First-principles data

Formula	Symmetry	experimental value	Method	Remark	Net moment [μB per atom]
2H-MoSeS	-	-	r²SCAN+D4	-	0.00
K3AuSi4	Pmmn	-	PBE	-	0.00
Tm$_{2}$ZnIn	Fm$\bar{3}$m	-	r2SCAN	4f moments left out	0.00
VB$_{4}$	Immm	-	PBE	-	0.00
MnCl$_{3}$	R$\bar{3}$c	-	r²SCAN+rVV10	-	1.00
RbGdS2	R-3m	-	r²SCAN+rVV10	-	0.00
K$_{2}$TiSi$_{3}$O$_{9}$	P6$_{3}$/m	-	r²SCANh	-	0.00
Li3Cu3Mn2O10	C2/m	-	r²SCAN+U	-	0.00
CaZn$_{3}$Mn$_{4}$O$_{12}$	Im$\bar{3}$	-	PBE	-	0.00
KCoCrF$_{6}$	F$\bar{4}$3m	-	r²SCAN+U	-	0.67
CsFeTiO$_{4}$	Ima2	-	r²SCAN+U	-	0.00
Cu$_{2}$SiTe$_{3}$	C2	-	r2SCAN	-	0.00
MnNiSi	F-43m	MnNiSi (phase not stated): saturation moment per atom = 0.837 μB (4.2 K, at 21.6 kOe)	r2SCAN	-	1.05
Ca$_{4}$Ni$_{3}$B$_{4}$N$_{4}$	P$\bar{4}$2m	-	PBE	-	0.00
ScVH4	I41/amd	-	r2SCAN	-	0.30
FeAsO4	Pc	-	r²SCAN+U	-	0.00
Li2Mn3O4	P-4	-	r2SCAN	-	0.00
GdFeB$_{2}$	Pnma	-	r2SCAN	-	1.49
BiCu$_{3}$S$_{8}$	R$\bar{3}$	-	r²SCAN+rVV10	-	0.00
huntite-type neodymium aluminum borate	-	-	PBE	4f moments left out	0.00
Cs2PtTe3	C2/m	-	optB86b-vdW	-	0.00
MgPtS$_{2}$	C2/m	-	r²SCAN+rVV10	-	0.00
Zr8O	Fm-3m	-	r2SCAN	-	0.00
Gd3YSbAs3	Pm-3m	-	r2SCAN	-	0.00